Computed values

crystal & symmetry & functional & result \\
\hline
tantalum niobium oxide TaNbO$_5$ & Pnma & r²SCAN & peak center of the strongest Raman line 712 1/cm; percent area of the most intense Raman band 15; scattering efficiency per unit path length and solid angle of the strongest Raman peak 160 ×10⁻⁹ per cm per sr; Raman efficiency summed over all modes 1100 ×10⁻⁹ per cm per sr; ⟨ε$_∞$⟩ 4.04 \\
hafnium titanium sulfide HfTiS$_6$ & Pm & r2SCAN+rVV10 and r2SCAN & peak center of the strongest Raman line 74 1/cm; percent area of the most intense Raman band 19; scattering efficiency per unit path length and solid angle of the strongest Raman peak 3700 ×10⁻⁹ per cm per sr; Raman efficiency summed over all modes 20000 ×10⁻⁹ per cm per sr; ⟨ε$_∞$⟩ 8.14 \\
LaInGeS$_4$ & P2$_1$ & r2SCAN+rVV10 and r2SCAN & peak center of the strongest Raman line 351 1/cm; percent area of the most intense Raman band 41; scattering efficiency per unit path length and solid angle of the strongest Raman peak 4700 ×10⁻⁹ per cm per sr; Raman efficiency summed over all modes 12000 ×10⁻⁹ per cm per sr; ⟨ε$_∞$⟩ 6.47 \\
Mg$_4$P$_6$N$_{12}$Se & I-43m & r²SCAN & peak center of the strongest Raman line 706 1/cm; percent area of the most intense Raman band 60; scattering efficiency per unit path length and solid angle of the strongest Raman peak 61 ×10⁻⁹ per cm per sr; Raman efficiency summed over all modes 100 ×10⁻⁹ per cm per sr; ⟨ε$_∞$⟩ 3.75 \\
SrAg$_2$GeSeS$_3$ & P1 & r²SCAN & peak center of the strongest Raman line 361 1/cm; percent area of the most intense Raman band 26; scattering efficiency per unit path length and solid angle of the strongest Raman peak 1800 ×10⁻⁹ per cm per sr; Raman efficiency summed over all modes 7000 ×10⁻⁹ per cm per sr; ⟨ε$_∞$⟩ 6.34 \\
NaVO2F2 & P21 & r²SCAN & peak center of the strongest Raman line 130 1/cm; percent area of the most intense Raman band 21; scattering efficiency per unit path length and solid angle of the strongest Raman peak 1300 ×10⁻⁹ per cm per sr; Raman efficiency summed over all modes 5900 ×10⁻⁹ per cm per sr; ⟨ε$_∞$⟩ 3.19 \\
Cs2MgH4 & I4/mmm & r²SCAN & peak center of the strongest Raman line 80 1/cm; percent area of the most intense Raman band 84; scattering efficiency per unit path length and solid angle of the strongest Raman peak 120 ×10⁻⁹ per cm per sr; Raman efficiency summed over all modes 140 ×10⁻⁹ per cm per sr; ⟨ε$_∞$⟩ 3.38 \\
orthorhombic MgSiN$_2$ & Pna2$_1$ & r²SCAN & peak center of the strongest Raman line 626 1/cm; percent area of the most intense Raman band 17; scattering efficiency per unit path length and solid angle of the strongest Raman peak 12 ×10⁻⁹ per cm per sr; Raman efficiency summed over all modes 71 ×10⁻⁹ per cm per sr; ⟨ε$_∞$⟩ 4.08 \\
BiSbS$_3$ & Pnma & r2SCAN+rVV10 and r2SCAN & peak center of the strongest Raman line 261 1/cm; percent area of the most intense Raman band 36; scattering efficiency per unit path length and solid angle of the strongest Raman peak 21000 ×10⁻⁹ per cm per sr; Raman efficiency summed over all modes 60000 ×10⁻⁹ per cm per sr; ⟨ε$_∞$⟩ 11.59 \\
K2TiF6 & P63mc & r²SCAN & peak center of the strongest Raman line 606 1/cm; percent area of the most intense Raman band 42; scattering efficiency per unit path length and solid angle of the strongest Raman peak 52 ×10⁻⁹ per cm per sr; Raman efficiency summed over all modes 120 ×10⁻⁹ per cm per sr; ⟨ε$_∞$⟩ 2.19 \\
Zn$_4$TeSe$_2$S & I-42m & r²SCAN & peak center of the strongest Raman line 179 1/cm; percent area of the most intense Raman band 56; scattering efficiency per unit path length and solid angle of the strongest Raman peak 240 ×10⁻⁹ per cm per sr; Raman efficiency summed over all modes 430 ×10⁻⁹ per cm per sr; ⟨ε$_∞$⟩ 6.58 \\
Ba$_4$TeSe$_3$ & Pmmm & r2SCAN+rVV10 and r2SCAN & peak center of the strongest Raman line 136 1/cm; percent area of the most intense Raman band 64; scattering efficiency per unit path length and solid angle of the strongest Raman peak 9.7 ×10⁻⁹ per cm per sr; Raman efficiency summed over all modes 15 ×10⁻⁹ per cm per sr; ⟨ε$_∞$⟩ 4.96 \\
Y$_6$Al$_2$SiS$_{14}$ & P3 & r²SCAN & peak center of the strongest Raman line 401 1/cm; percent area of the most intense Raman band 14; scattering efficiency per unit path length and solid angle of the strongest Raman peak 210 ×10⁻⁹ per cm per sr; Raman efficiency summed over all modes 1500 ×10⁻⁹ per cm per sr; ⟨ε$_∞$⟩ 6.34 \\
rhombohedral β-CuSCN & - & r²SCAN & peak center of the strongest Raman line 2198 1/cm; percent area of the most intense Raman band 52; scattering efficiency per unit path length and solid angle of the strongest Raman peak 3300 ×10⁻⁹ per cm per sr; Raman efficiency summed over all modes 6400 ×10⁻⁹ per cm per sr; ⟨ε$_∞$⟩ 4.60 \\
Hg$_3$S$_2$F$_2$ & I2$_1$3 & r²SCAN & peak center of the strongest Raman line 312 1/cm; percent area of the most intense Raman band 39; scattering efficiency per unit path length and solid angle of the strongest Raman peak 1900 ×10⁻⁹ per cm per sr; Raman efficiency summed over all modes 4900 ×10⁻⁹ per cm per sr; ⟨ε$_∞$⟩ 5.25 \\
gallium telluride Ga$_2$Te$_5$ & Cmc2$_1$ & r2SCAN+rVV10 and r2SCAN & peak center of the strongest Raman line 116 1/cm; percent area of the most intense Raman band 26; scattering efficiency per unit path length and solid angle of the strongest Raman peak 43000 ×10⁻⁹ per cm per sr; Raman efficiency summed over all modes 170000 ×10⁻⁹ per cm per sr; ⟨ε$_∞$⟩ 12.99 \\
CaB$_3$O$_5$(OH) & Pna2$_1$ & r²SCAN & peak center of the strongest Raman line 3569 1/cm; percent area of the most intense Raman band 33; scattering efficiency per unit path length and solid angle of the strongest Raman peak 30 ×10⁻⁹ per cm per sr; Raman efficiency summed over all modes 91 ×10⁻⁹ per cm per sr; ⟨ε$_∞$⟩ 2.68 \\
barium yttrium scandium oxide Ba$_2$YScO$_5$ & Cmc2$_1$ & r²SCAN & peak center of the strongest Raman line 55 1/cm; percent area of the most intense Raman band 15; scattering efficiency per unit path length and solid angle of the strongest Raman peak 39 ×10⁻⁹ per cm per sr; Raman efficiency summed over all modes 260 ×10⁻⁹ per cm per sr; ⟨ε$_∞$⟩ 3.95 \\
K2S3 & Cmc21 & r2SCAN+rVV10 and r2SCAN & peak center of the strongest Raman line 462 1/cm; percent area of the most intense Raman band 35; scattering efficiency per unit path length and solid angle of the strongest Raman peak 1800 ×10⁻⁹ per cm per sr; Raman efficiency summed over all modes 5100 ×10⁻⁹ per cm per sr; ⟨ε$_∞$⟩ 3.87 \\
SrCa(O$_2$)$_2$ & C2 & r²SCAN & peak center of the strongest Raman line 863 1/cm; percent area of the most intense Raman band 39; scattering efficiency per unit path length and solid angle of the strongest Raman peak 290 ×10⁻⁹ per cm per sr; Raman efficiency summed over all modes 750 ×10⁻⁹ per cm per sr; ⟨ε$_∞$⟩ 3.14 \\
W$_3$Se$_4$S$_2$ & P-6m2 & r2SCAN+rVV10 and r2SCAN & peak center of the strongest Raman line 254 1/cm; percent area of the most intense Raman band 47; scattering efficiency per unit path length and solid angle of the strongest Raman peak 1800 ×10⁻⁹ per cm per sr; Raman efficiency summed over all modes 3700 ×10⁻⁹ per cm per sr; ⟨ε$_∞$⟩ 10.92 \\
ZnGa$_2$SiAs$_4$ & I-42m & r²SCAN & peak center of the strongest Raman line 258 1/cm; percent area of the most intense Raman band 26; scattering efficiency per unit path length and solid angle of the strongest Raman peak 1100 ×10⁻⁹ per cm per sr; Raman efficiency summed over all modes 4300 ×10⁻⁹ per cm per sr; ⟨ε$_∞$⟩ 11.27 \\
Ba$_2$Bi$_2$O$_2$Te$_3$ & C2/m & r2SCAN+rVV10 and r2SCAN & peak center of the strongest Raman line 58 1/cm; percent area of the most intense Raman band 22; scattering efficiency per unit path length and solid angle of the strongest Raman peak 9500 ×10⁻⁹ per cm per sr; Raman efficiency summed over all modes 43000 ×10⁻⁹ per cm per sr; ⟨ε$_∞$⟩ 10.43 \\
AlB2-type YSi$_2$ & - & r²SCAN & peak center of the strongest Raman line 416 1/cm \\
Ba$_3$MgTaNbO$_9$ & P3m1 & r²SCAN & peak center of the strongest Raman line 784 1/cm; percent area of the most intense Raman band 45; scattering efficiency per unit path length and solid angle of the strongest Raman peak 280 ×10⁻⁹ per cm per sr; Raman efficiency summed over all modes 610 ×10⁻⁹ per cm per sr; ⟨ε$_∞$⟩ 4.37 \\
Ba$_3$As$_2$P & P-62m & r2SCAN+rVV10 and r2SCAN & peak center of the strongest Raman line 218 1/cm; percent area of the most intense Raman band 32; scattering efficiency per unit path length and solid angle of the strongest Raman peak 2400 ×10⁻⁹ per cm per sr; Raman efficiency summed over all modes 7400 ×10⁻⁹ per cm per sr; ⟨ε$_∞$⟩ 7.31 \\
lanthanum gold tin sulfide La$_3$AuSnS$_7$ & P6$_3$ & r²SCAN & peak center of the strongest Raman line 340 1/cm; percent area of the most intense Raman band 39; scattering efficiency per unit path length and solid angle of the strongest Raman peak 2100 ×10⁻⁹ per cm per sr; Raman efficiency summed over all modes 5400 ×10⁻⁹ per cm per sr; ⟨ε$_∞$⟩ 7.06 \\
BeSeO3·H2O & P212121 & r²SCAN & peak center of the strongest Raman line 876 1/cm; percent area of the most intense Raman band 19; scattering efficiency per unit path length and solid angle of the strongest Raman peak 110 ×10⁻⁹ per cm per sr; Raman efficiency summed over all modes 590 ×10⁻⁹ per cm per sr; ⟨ε$_∞$⟩ 2.80 \\
barium bismuth oxide Ba$_4$Bi$_2$O & I4mm & r2SCAN+rVV10 and r2SCAN & peak center of the strongest Raman line 74 1/cm; percent area of the most intense Raman band 24; scattering efficiency per unit path length and solid angle of the strongest Raman peak 1100 ×10⁻⁹ per cm per sr; Raman efficiency summed over all modes 4600 ×10⁻⁹ per cm per sr; ⟨ε$_∞$⟩ 8.84 \\
ZnIn$_2$Te$_2$Se$_2$ & C2 & r2SCAN+rVV10 and r2SCAN & peak center of the strongest Raman line 118 1/cm; percent area of the most intense Raman band 40; scattering efficiency per unit path length and solid angle of the strongest Raman peak 9200 ×10⁻⁹ per cm per sr; Raman efficiency summed over all modes 23000 ×10⁻⁹ per cm per sr; ⟨ε$_∞$⟩ 7.90 \\
cervantite (SbO$_2$) & - & r²SCAN & peak center of the strongest Raman line 201 1/cm; percent area of the most intense Raman band 35; scattering efficiency per unit path length and solid angle of the strongest Raman peak 600 ×10⁻⁹ per cm per sr; Raman efficiency summed over all modes 1700 ×10⁻⁹ per cm per sr; ⟨ε$_∞$⟩ 4.80 \\
MgScO(BO$_3$) & Pmc2$_1$ & r²SCAN & peak center of the strongest Raman line 672 1/cm; percent area of the most intense Raman band 7; scattering efficiency per unit path length and solid angle of the strongest Raman peak 10 ×10⁻⁹ per cm per sr; Raman efficiency summed over all modes 140 ×10⁻⁹ per cm per sr; ⟨ε$_∞$⟩ 3.30 \\